First-principles data

| Compound | Space group | Case | Theory | Remark | Result |
|---|---|---|---|---|---|
| gaseous [Cu(Me-amd)]2 | - | Me-amd: N,N'-dimethylacetamidinato | PBE0-D3(BJ) | - | molecular dipole 0.01 D; E_HOMO -4.90 eV; calculated E_LUMO − E_HOMO 4.60 eV; zero-point vibrational energy (ZPVE) 698.8 kJ mol⁻¹; standard molar entropy at 298 K 571 J/(mol K); strongest IR band position (harmonic) 1619 cm⁻¹ |
| α-beryllium oxide | - | interstitial P, dopant-favourable growth limit, μ_P − μ_P(elemental) = 0 eV | r2SCAN with HSE06 band edges | a lower state may be missing; the guest may have taken a host atom's site; an unsure finite-size correction; not checked against measurements | energy of formation for net charge +3 with the electron chemical potential at the VBM -0.47 eV; energy of formation for net charge -3 with the electron chemical potential at the VBM 31.15 eV |
| amorphous InGaZnO4 | - | O atom (neighbours Ga at 1.83 Å (which has 4 O), Zn at 1.93 Å (3 O), Zn at 2.01 Å (4 O); 3.04 Å from the defect) at interstitial H (charge -1; as H on metal; nearest metals Zn at 1.7 Å, Zn at 1.7 Å, Ga at 2.8 Å, Zn at 3.4 Å and Ga at 3.5 Å) | DFT-r2SCAN | not checked against measurements; a learned potential made the glass; usually not the lowest form at this charge; includes a lasting rearrangement of the glass; without the cell's charged background, about 0.2 eV higher per unit of positive charge; with the core hole its sign may differ | O 1s BE shift (initial state only) vs. mean O BE of the defect-free film -0.29 eV; initial-state ΔBE(O 1s) vs. the same atom without the defect -0.30 eV |
| the reaction SiF4* → SiF3* + F* on Si-terminated PtSi(011) (axes b < a < c) | - | - | RPBE//rev-vdW-DF2 | the reactant is unbound in this method, so this means little | activation barrier relative to the adsorbed reactant 1.05 eV |
| metal-ferroelectric-metal stack of (001)-oriented P4mm PbTiO3 and Pt(001) electrodes at zero bias | - | 21 cation planes thick, ending in TiO2, fcc Pt strained to fit the film, abrupt single-domain model, planes counted from the interface that the polarization points away from | r2SCAN+rVV10 | not checked against measurements | DOS(EF) of cation plane 7 1.9e-06 per eV per cation; DOS(EF) of cation plane 8 8.4e-08 per eV per cation; DOS(EF) of cation plane 9 1.4e-07 per eV per cation; DOS(EF) of cation plane 10 6.1e-09 per eV per cation; DOS(EF) of cation plane 11 1.7e-07 per eV per cation; DOS(EF) of cation plane 12 3.3e-08 per eV per cation |
| Al at the Σ7 (321)[-111] symmetric tilt grain boundary in bcc Mo | - | substituting for Mo, 2.69 solute atoms per nm² | r2SCAN + Landauer transport | this method missed its lab check on pure metals' clean boundaries; may not be converged | increase in resistance-area product over the clean boundary 0.308 fΩ m²; areal resistance 1.07 fΩ m²; ⟨R⟩, average electron reflection probability 56.1 %; area-normalized Landauer conductance 0.5222 ×10¹⁵ S/m² |
| ditantalum nitride | P-31m | interstitial O, p(O2) = 1 bar, compound formation neglected | RPBE on rescaled r2SCAN geometries | not checked against measurements; beyond the dilute limit, so only a formal value | base-10 logarithm of the solid solubility of oxygen at 100 °C in atoms per matrix atom 8.9; base-10 logarithm of the solid solubility of oxygen at 400 °C in atoms per matrix atom 2.7; base-10 logarithm of the solid solubility of oxygen at 800 °C in atoms per matrix atom -0.1 |
| amorphous In-Ga-Zn oxide (In:Ga:Zn = 10:1:1) | - | In atom (bonded to 4 O; to 6 O without the defect; 2.49 Å from the defect) at interstitial H (charge -1; as a hydroxyl; nearest metals In at 2.4 Å, In at 2.5 Å, In at 2.6 Å, In at 2.7 Å and In at 2.9 Å) | LAK on r2SCAN geometries | such values missed their lab check, which had only other elements; a learned potential made the glass; the structure isn't a minimum in HSE06; it may ionize in a larger cell; metals trap two of the electrons, and in HSE06 such forms are almost never as stable as charge +1; includes a lasting rearrangement of the glass | quadrupole coupling constant C_Q of ¹¹⁵In 110 MHz |
| (112) slab of tetragonal MoSi2 with one Ni atom substituted at the Mo site 1.1 Å below its Si-terminated surface | - | - | RPBE on rescaled rev-vdW-DF2 geometries | the same calculation in rev-vdW-DF2 missed its lab check on pure metals; metastable, as a structure with a displaced host atom lies lower | E_sub (Ni replacing Mo, vs. solid Mo and FM solid Ni) 1.11 eV; ΔE_seg (this site minus the equivalent site at 5.0 Å depth) -0.69 eV |
| alpha-aluminum oxide | - | interstitial Ti, using elemental reference phases for the atomic chemical potentials | DFT-HSE06 | a lower state may be missing; the guest may have taken a host atom's site; a hybrid suits this metal reservoir poorly; not checked against measurements | defect formation energy E^f for a mid-gap Fermi level 3.69 eV; lowest-formation-energy charge state at midgap 3 e; energy of formation for net charge +4 with the electron chemical potential at the VBM -11.27 eV; energy of formation for net charge +3 with the electron chemical potential at the VBM -8.48 eV |
| single CO molecule on a suspended graphene membrane with a nanopore left by one missing six-membered ring and 6 nitrogen atoms replacing the rim carbons | - | - | rev-vdW-DF2 on r2SCAN+rVV10 geometries | r2SCAN+rVV10 missed its lab check on the few such cases measured; partly strain, at r2SCAN+rVV10's lattice constant | permeation transition-state energy relative to the gas phase 0.282 eV; diffusion barrier through the sheet, starting from the physisorption site 0.48 eV |
| dissociation of an adsorbed C6 chain into 2 adsorbed CCC fragments on the Rh(211) surface | - | chain-C6: a chain of bare carbon atoms | rev-vdW-DF2 | this method missed its lab check | activation barrier relative to the adsorbed reactant 1.39 eV |
| breakdown of SiFN(CH3)2 already adsorbed on Co/Si-terminated CoSi(100) into N(CH3)2* and SiF* | - | - | RPBE//rev-vdW-DF2 | - | activation barrier relative to the adsorbed reactant 0.93 eV |
| atomic N on NH-precovered Ir(111) (7.8 NH/nm²) | - | cell cross-section 1.03 nm^2 | optB88-vdW//rev-vdW-DF2 | the same calculation in rev-vdW-DF2 missed its lab check on clean surfaces | E_form using NH3 gas and H2 gas as references 1.46 eV; shift in adsorption energy vs. the clean surface (positive if weaker) 0.94 eV |
| 4H-silicon carbide | - | O-for-C substitution, 4H, C(h) site, q = 0, O off-center, defect density 1e20 cm⁻³ | HSE06 (partly with r2SCAN force constants) + T-matrix and Boltzmann transport | the same calculation in r2SCAN missed its lab check; from a small supercell, whose images affect the defect strongly | in-plane (⊥ c) lattice thermal conductivity at 300 K 164 W/(m·K); lattice thermal conductivity along the c axis at 300 K 155 W/(m·K) |
| diamond cubic silicon | - | interstitial Y, total magnetization (μB): 2 for q = +1, 3 for q = 0 | DD-r2SCAN | the spin is unsure; such barriers missed their lab check, and real ones can be far lower | Marcus electron-capture barrier, q = +1 0.19 eV |
| α-cristobalite SiO2(101) with 4.9 single silanols per nm² | - | band of the Si-O stretch of OH bonded to Si (mixed with the bend of OH bonded to Si; motion of the slab's own bonds; 4 modes per cell) at the reacting site before the step O-H* + GaMe3 → O-GaMe2* + CH4, 1.6 nm² cell | rev-vdW-DF2 | - | avg. bond length (stretching bonds) 1.644 Å |
| Pca2₁ Hf0.5Zr0.5O2 with 6.25% Be on cation sites, compensated by vacancies on 3.12% of O sites | - | zero stress, single Hf15Zr15Be2O62 SQS, homogeneous polarization switching via Pbcm, O ions crossing the cation planes | DFT-PBEsol | not checked against measurements | ferroelectric switching energy barrier 179.1 meV per formula unit; ΔE between final and initial polarization states, E_final − E_initial, with dopants kept on their original sites 49.2 meV per formula unit; spontaneous polarization Ps (half the switched charge along c) 68.1 μC cm⁻² |
| a-In–Ga–Zn–O with cation ratio In:Ga:Zn = 2:3:1 | - | O atom (neighbours Ga at 1.84 Å (which has 3 O), In at 2.06 Å (6 O), Zn at 2.10 Å (5 O); 3.15 Å from the defect) at an O vacancy (charge +1; the missing O was bonded to 2 In and 2 Ga; nearest metals Ga at 1.9 Å, In at 2.3 Å, Ga at 2.5 Å, In at 2.8 Å and In at 3.6 Å) | HSE06 on r2SCAN geometries | not checked against measurements; a learned potential made the glass; it may ionize in a larger cell; this form is never the stable one in HSE06 | isotropic ¹⁷O hyperfine constant a_iso -38.4 MHz; ¹⁷O hyperfine tensor eigenvalue closest to zero -28.0 MHz; ¹⁷O hyperfine principal value (intermediate in magnitude) -28.9 MHz; largest-magnitude principal component of the oxygen-17 hyperfine interaction -58.3 MHz |
| pentatitanium trisilicide | P63/mcm | antisite Si on the Ti sublattice, site of multiplicity 6 and symmetry m2m | PBEsol + dilute-defect thermodynamics | not checked against measurements | Arrhenius formation energy at 300 °C at exact stoichiometry 4.06 eV; apparent activation energy of defect formation at 300 °C for a 0.2 at.% Si excess 1.74 eV; apparent activation energy of defect formation at 300 °C for a 0.2 at.% Ti excess 5.51 eV |
| 2H-WSe2 | P63/mmc | interstitial Ag, with the pure elements as reservoirs | rev-vdW-DF2 with HSE06 band edges | a lower state may be missing; not checked against measurements | defect formation energy E^f for a mid-gap Fermi level 2.15 eV; lowest-formation-energy charge state at midgap 1 e |
| gas-phase reaction InMe2(NMe2) → InHMe2 + MeN=CH2 | - | - | CCSD(T)//PBE0-D3(BJ) | not checked against measurements | single-step enthalpy barrier at 298 K 142.8 kJ mol⁻¹ |
| Zr2NiP2 (zirconium nickel phosphide) | P63/mmc | after r2SCAN structural relaxation | DFT-r2SCAN | - | average Fermi velocity 5.16 ×10⁵ m/s |
| HfO2 | Pca21 | interstitial O, charge -1, spin 1/2, about C1 symmetry, nucleus: O with 1 O at 2.00 Å and 4 Hf at 2.07 to 2.88 Å, part of the defect and with the most spin | r2SCAN on HSE06 geometries | this charge is never the stable one; the electron may be partly the host's own; in a test radical the isotropic part was over 25% off the all-electron value | ¹⁷O Fermi contact term -89.9 MHz; axial component of the ¹⁷O hyperfine tensor, (A∥ − A_iso)/2 -86.2 MHz |
| ZB indium phosphide | - | N-for-P substitution next to interstitial H, charge-state-specific ground-state geometry | DFT-HSE06 | - | relaxation volume of the defect with charge 0 -6.3 Å³; formation energy sensitivity to equibiaxial tensile strain in the (001) plane for the defect with charge 0, ∂E_form/∂ε 25 meV/%; dE_f/dε for uniaxial stress ∥ [110] (ε > 0 in tension, q = 0, min. over orientations) -23 meV/%; dE_f/dε for uniaxial stress ∥ [110] (ε > 0 in tension, q = 0, max. over orientations) 48 meV/% |
| uncharged aqueous species [Cu(NO3)2(H2O)4] | - | octahedral, doublet, ligand bound by 2 O; ligand, in any protonation state: nitrate | ωB97M-V/SMD//B3LYP-D4 with no outer waters | - | intrinsic atomic orbital partial charge on copper 1.45 e; average net charge per NO3 ligand from IAO population analysis -0.82 e; mean q_IAO per H₂O ligand 0.05 e; most positive IAO partial charge among the hydrogen atoms 0.436 e; integrated spin density on Cu 0.79 |
| gaseous Al(iBu)Cl2⁺ | - | doublet, cation of: dichloro(isobutyl)aluminium | ωB97X-D3(BJ) | - | Hirshfeld charge of the aluminum atom 0.57 e; Hirshfeld charge on the isobutyl ligand 0.62 e; Hirshfeld atomic charge of each Cl -0.09 e; Hirshfeld ρs(Al) 0.13; Hirshfeld spin population on the isobutyl ligand 0.77; Hirshfeld spin density on each chlorine atom 0.06 |
| titanium disilicide | Fddd | Ni-for-Ti substitution, lattice parameters ordered a < b < c | DFT-r2SCAN | - | ΔV_rel, 192-site supercell -5.6 Å³; d_min(defect–Si) 2.49 Å; Bader charge of the Ni defect atom -0.16 e |
| fluorinated m-HfO2(-111) with 18.3 F/nm² | - | reaction HfBr* + F* + SiBr4(g) → HfBr2* + SiFBr3(g) at a top Hf atom (originally bonded to already come out onto the surface, 6.3 Å from its site, and has 6 F), rebuilt surface geometry, in-plane cell area 1.31 nm² | ωB97M-V//r2SCAN+rVV10 | not checked against measurements; the surface has many rebuilt forms, and lower ones may exist; the surface is metastable, as it has a lower form | reaction energy of the ligand's uptake -0.29 eV |
| WS2 monolayer on a polar single-layer CuInP2S6 substrate | - | cells: 2×2 on 1×1, polar layer: strained to match, dipole toward WS2, Cu side at the interface | HSE06-D3(BJ) on r2SCAN+rVV10 geometries | not checked against measurements | electrostatic potential offset of the upper vacuum from the lower vacuum 0.524 V |
| the gas-phase reaction MgCp(NEt2) → MgCp + NEt2 | - | - | PBE0-D3(BJ) | not checked against measurements | bond dissociation enthalpy at 298 K 276.2 kJ mol⁻¹; ΔS_rxn at 298 K and 1 bar 161 J/(mol K) |
| isolated neutral Mg–Br diatomic system | - | sign convention: + for a positive Br end, state: lowest found | scalar-relativistic r2SCAN | - | permanent dipole moment (PDM) at R = 0.2 Å -0.38 D; permanent dipole moment (PDM) at R = 0.25 Å -0.21 D; permanent dipole moment (PDM) at R = 0.3 Å 1.91 D; permanent dipole moment (PDM) at R = 0.35 Å 2.11 D; permanent dipole moment (PDM) at R = 0.4 Å 2.53 D; permanent dipole moment (PDM) at R = 0.45 Å 2.88 D |